Calculated properties

Ca₂Zn₂SiGe (No. 187), (112̄0)-oriented surface, film 8.4 angstroms in thickness / DFT-PBEsol / IP: 3.58 eV
Ca3Sn (P63/m), (10-10) surface, 12.4 Å film / DFT-PBEsol / surface energy γ: 0.73 J m⁻²
In6GaN2As5 (Cm), Cd substituting for In (site 2 of 6), 1 in 18 / DFT-r2SCAN / density of states N(E) averaged over approximately EF ± 0.4 eV: 0.130 states/eV per atom
Ti5Nb3N8 (P-1), V substituting for Nb (site 1 of 2), 1 in 6 / DFT-HSE06 (remark: doubtful: the cell isn't fully relaxed) / substitutional energy: -0.81 eV